[ωB97M-V//ωB97X-D3(BJ)] gaseous SiPh, name: phenylsilicon: ΔE_relax (cation, neutral geometry → cation geometry) = -0.19 eV, ΔE_relax (anion, neutral geometry → anion geometry) = -0.04 eV
[r²SCAN+rVV10] HfO2 + 3.12 at.% Sr (cation basis), orthorhombic Pbca, antipolar, with 1.56% of O sites empty to balance the dopant charge, clamped to the polar phase's (111) plane at -3% biaxial strain, in its own lowest orientation, one quasi-random Hf31SrO63 cell: effective coordination number of strontium = 6.0, average bond length l_av of Sr = 2.427 Å, effective coordination number of hafnium = 6.7, average bond length l_av of Hf = 2.109 Å, effective coordination number of oxygen = 3.4, average bond length l_av of O = 2.110 Å
[rev-vdW-DF2] loss of one O atom from adsorbed CH3CO to the Ru(0001) surface, leaving CH3C* and O* (remark: this method missed its lab check): activation energy (E_a) relative to the adsorbed reactant state = 0.81 eV
[ωB97M-V without VV10//ωB97X-D3(BJ)] gaseous Pt(acac), name: (acetylacetonato)platinum (remark: not checked against measurements): electronic contribution to the mean static polarizability = 15.8 Å³
[r²SCAN+rVV10] Si dangling bond (two Si and one O back bonds) near the interface of La-doped HfO2/SiO2/Si(001), 0.5 Å into the Si from interface 1, the upper (001) face of Si against SiO2, total charge 0, reaction: Si• + H2 → Si-H + H (remark: one path at one site in one model; the released atom ends up bonded, not free; may include a change elsewhere in the stack; the same calculation in HSE06 missed its lab check): E_IS − E(DB⁰) − E(H2, gas) = -0.15 eV, transition-state energy relative to the isolated neutral dangling bond and gas-phase H2 = 0.79 eV, ΔE_rxn (separated reactants → separated products) = 0.99 eV
[PBE0-D3(BJ)/SMD//B3LYP-D4 with 12 explicit outer waters] aqueous ([SbCl(OH)5]⁻ + 2 H⁺)/([SbCl(OH)3]⁻ + 2 H2O) half-cell (n = 2) (remark: the method's mean absolute error on like measurements is 0.19 V): standard redox potential (vs. SHE) = 0.68 V
[PBEsol] OH/H-terminated Si(100)-(2×1) (one of each per dimer, all OH on the same side of the dimer row), band of the bend of SiH bonded to three Si (8 modes per cell), 1.2 nm² cell: ω_harm (intensity-weighted mean) = 576 cm⁻¹
[RPBE//rev-vdW-DF2] loss of one H atom from adsorbed CH3C(CH2)CH3 to the Rh(111) surface, leaving CH3C(CH)CH3* and H* (remark: not checked against measurements): surface reaction energy ΔE, each adsorbate in its own cell = -0.12 eV
[RPBE//r²SCAN+rVV10] Ni(111) slab, initially bare, with Cl surface coverage of 19.2 atoms per square nanometre, reaction Cl(g) → Cl(surface), 0.62 nm² cell (remark: r2SCAN+rVV10 missed its lab check; a lower structure may exist; a rebuilt layer, which a real surface needn't reach; its electronic state is in doubt): mean ΔE_rxn from zero up to this coverage = -2.11 eV
[rev-vdW-DF2] Q³ α-cristobalite SiO2(101) surface (4.9 SiOH nm⁻²), band of the O-H stretch of weakly hydrogen-bonded OH bonded to Si (the higher in wavenumber of 2 such; one mode per cell) at the reacting site before the step O-MoCl4* + H2O → O-MoCl3(OH)* + HCl (earlier: MoCl5 binds at O-H and loses Cl as HCl), 1.6 nm² cell (remark: such values missed their lab check in r2SCAN+rVV10): ω_harm = 3540 cm⁻¹
[r2SCAN] Al (space group Fm-3m), in tension along [221], other stresses relaxed: stored elastic energy at 15% elongation = 76.3 meV atom⁻¹
[LAK on r²SCAN geometries] amorphous InGaZnO4 quenched at 3 K/ps, O atom (bonded to 1 In, 1 Ga and 1 Zn; 2.73 Å from the defect) at an O vacancy (charge 0; the missing O was bonded to 1 In, 1 Ga and 2 Zn; nearest metals Ga at 1.5 Å, Zn at 1.5 Å, In at 2.2 Å, Zn at 2.5 Å and Zn at 3.6 Å) (remark: such values missed their lab check; a learned potential made the glass): ¹⁷O quadrupolar coupling constant C_Q = 5.46 MHz
[ωB97M-V//PBE0-D3(BJ)] gaseous IrCl(cod), cod: 1,5-cyclooctadiene: ground-state 2S+1 = 1
[optB88-vdW//rev-vdW-DF2] *NH3 → *NH2 + *H on (CH3)3CN*-precovered Mo(110), 1.7 (CH3)3CN* nm⁻², 1.75 nm² cell (remark: the same calculation in rev-vdW-DF2 missed its lab check on clean surfaces' barriers; the clean surface's cell may differ in width): transition-state energy relative to that on the clean surface, both referenced to the gas phase = 0.00 eV
[transition-state theory on r²SCAN+rVV10] Cu(111) (clean surface), reaction triazole → C2H2N3* + H* (by C-H scission; triazole = 1,2,4-triazole), 0.88 nm² cell, gas at 10 Pa (remark: this method missed its lab check on sticking probabilities; with estimated vibrations): log10(ν / s⁻¹) of the reaction out of the adsorbed state at 250 °C = 12.5, log10 of the rate constant from the adsorbed state in s⁻¹ at 250 °C = 3.4
[binary-encounter-Bethe (BEB) theory on Hartree-Fock orbitals with an ωB97M-V threshold] gaseous SiH2Me2, name: dimethylsilane (remark: not checked against measurements): 100 eV total electron ionisation (EI) cross-section = 9.38 Å², 200 eV total electron ionisation (EI) cross-section = 7.22 Å², 500 eV total electron ionisation (EI) cross-section = 4.12 Å², 1000 eV total electron ionisation (EI) cross-section = 2.47 Å²
[r²SCAN+rVV10] 180° DW on (10-10) in wurtzite-type BN, the zigzag inversion boundary IDB*, at -2% biaxial strain across the polar axis (remark: this method missed its lab check): expansion normal to the domain wall = 2 pm
[HSE06 on r²SCAN geometries] amorphous In-Ga-Zn oxide (In:Ga:Zn = 1:1:4), O atom (bonded to 1 In and 3 Zn; 3.12 Å from the defect) at an O vacancy holding one H (charge -1; as H on metal; the missing O was bonded to 1 Ga and 2 Zn; nearest metals Zn at 1.6 Å, Zn at 1.7 Å, Zn at 2.1 Å, Zn at 2.2 Å and Zn at 3.3 Å) (remark: such values missed their lab check; a learned potential made the glass; it may ionize in a larger cell; metals trap two of the electrons, and in HSE06 such forms are almost never as stable as charge +1; includes a lasting rearrangement of the glass): ¹⁷O quadrupolar coupling constant C_Q = -2.79 MHz
[r²SCAN+rVV10] CF2 on AlN(0001) with the top Al atoms 75% NH2- and 25% NH3-covered, coverage 1.00 per nm², intact (remark: not checked against measurements; the slab has an unscreened polarization field; at best metastable, as a reacted form is lower in r2SCAN+rVV10): energy of adsorption, negative when adsorption is favorable = -0.30 eV
[LDA] Ga-doped wurtzite Al0.75Sc0.25N with Ga on 16.7% of cation sites, (0001) film at -3% biaxial strain, one quasi-random Al28Sc12Ga8N48 cell (remark: the same calculation in r2SCAN+rVV10 missed its lab check): electromechanical coupling coefficient k_t² = 5.0 %
[LAK on r²SCAN geometries] amorphous Ga-Zn mixed oxide with a molar Ga-to-Zn ratio of 5:1, Ga atom (neighbours O at 1.85, 1.86, 1.91 and 1.96 Å; nearest metal Ga at 2.78 Å; 1.59 Å from the defect) at an O vacancy (charge +1; the missing O was bonded to 2 Ga and 1 Zn; nearest metals Ga at 1.6 Å, Ga at 1.7 Å, Zn at 2.2 Å, Ga at 2.9 Å and Ga at 3.2 Å) (remark: not checked against measurements; a learned potential made the glass; the isotropic part lacks core polarization; this form is never the stable one in HSE06): isotropic average Tr(A)/3 of the ⁶⁹Ga hyperfine tensor = 840 MHz, principal value of A(⁶⁹Ga) with the smallest magnitude = 803 MHz, principal ⁶⁹Ga HFCC (middle in magnitude) = 805 MHz, principal ⁶⁹Ga hyperfine coupling constant of largest magnitude = 913 MHz
[HSE06] substitutional F on the O site in amorphous In-Ga-O (In:Ga = 1:1), mean over 7 sites with 1 In + 2 Ga around the replaced O (remark: a learned potential made the glass; not checked against measurements; some sites trap no further electrons; some of its traps are shallow in r2SCAN, and may ionise in a larger cell): (-/+) CTL below the CBM = -0.83 eV
[r²SCAN + dilute-defect thermodynamics] Al2Y (space group Fd-3m), Y on Al's site paired with interstitial Al, lowest such form found (remark: not checked against measurements): Arrhenius formation energy at 300 °C at exact stoichiometry = 5.09 eV, apparent defect formation energy at 300 °C, 0.2 at.% excess Al = 6.27 eV, apparent defect formation energy at 300 °C, 0.2 at.% excess Y = 3.68 eV
[transition-state theory on r²SCAN+rVV10 (no better than guessing on published processes)] bare Ru(0001) versus methylated amorphous SiO2 (a model of SiOCH), with 2.8 Si-CH3 and 1.4 OH per nm², initial uptake of tricarbonyl(trimethylenemethane)ruthenium after the inhibitor C6H6 (100 Pa; a layer with a one-molecule gap in each cell wherever it stays), precursor at 10 Pa (remark: this method missed its lab check on sticking probabilities; first steps on ideal surfaces, not a film's selectivity; one patch of a glass that a learned potential made; the limits are for a further step that takes 1 s or no time; the slab may have a lower form; this approach missed its lab check on selectivity; uptake on Ru(0001) may be too high; uptake on SiOCH may be too low): lower bound on the uptake rate on Ru(0001) relative to that on SiOCH at 250 °C, as log10 = 9.7, log10(uptake rate on Ru(0001) / uptake rate on SiOCH) at 250 °C, upper limit = 11.1
[r²SCAN+rVV10] polar orthorhombic (Pca21) Hf0.5Zr0.5O2 with Al on 6.25% of the cation sites and compensating vacancies on 1.56% of the O sites, (001) film at -3% biaxial strain, one quasi-random Hf15Zr15Al2O63 cell: V/N_cation = 31.85 Å³, mean anion polar displacement (fluorite reference) = 0.262 Å, average in-plane stress (positive = tensile, negative = compressive) = -14.6 GPa
[r²SCAN+rVV10] non-polar orthorhombic (Pbcn) Hf0.5Zr0.5O2 with W on 12.5% of the cation sites and compensating vacancies on 6.25% of the cation sites, stress-free, one quasi-random Zr14Hf12W4O64 cell: mean q_B(W) = 3.16 e, mean q_B(Hf) = 2.73 e, mean q_B(Zr) = 2.69 e, mean q_B(O) = -1.30 e
[r²SCAN+rVV10] cluster of 5 W atoms on a MoSe2 monolayer, lowest form found, unreacted with the surface (remark: this method missed its lab check; rests on an intact structure that is metastable against reacting with the surface): energy released per atom when isolated adatoms aggregate into the cluster (positive if exothermic) = 3.04 eV, reaction energy for cluster(N) → cluster(N−1) + isolated adatom, all adsorbed = 4.12 eV, reaction energy for dissociation into adsorbed fragments of 3 and 2 atoms = 6.33 eV
[RPBE on r²SCAN+rVV10 geometries] one Mo atom on a perfect, vacancy-free 1T-PtSe2 ML sheet (freestanding) (remark: the same calculation in r2SCAN+rVV10 missed its lab check; may not be converged): E_bind at the most favourable binding site, free-atom reference, positive when bound = 3.60 eV, E_TS (through-sheet penetration, free atom = 0) = -1.13 eV
[optB88-vdW//r²SCAN+rVV10] W(110) (clean surface), MoCl5 adsorbed on a full inhibitor layer of pyridine (bound by pyridine → C5H4N* + ½ H2; 4.7 per nm²), less one molecule per cell,, 1.48 nm² cell (remark: not checked against measurements; the inhibitors move aside, over an unknown barrier): E_ads of the molecule (negative = bound) = -4.13 eV
[r2SCAN] alpha-Si3N4, Be_Si, on the 6c site with 4 N neighbours at a mean 1.73 Å: Bader charge on Be for defect charge state q = 0 = 1.74 e, Bader charge on Be for defect charge state q = -1 = 1.74 e, Bader charge on Be for defect charge state q = -2 = 1.74 e
[r2SCAN] AuCu3-type ScIn3 (space group Pm-3m), r2SCAN structure: ⟨v_F⟩ = 8.79 ×10⁵ m/s
[HSE06] MnP-type MoAs (space group Pnma), r2SCAN structure, axes b < a < c: product of bulk resistivity and electron mean free path for current along a, with constant mean free path = 16.8 ×10⁻¹⁶ Ω m², ρλ along the b axis at constant λ = 19.3 ×10⁻¹⁶ Ω m², ρ₀λ product along c (constant mean free path approximation) = 31.8 ×10⁻¹⁶ Ω m², ρλ product (constant mean free path, from the direction-averaged conductivity) = 21.0 ×10⁻¹⁶ Ω m²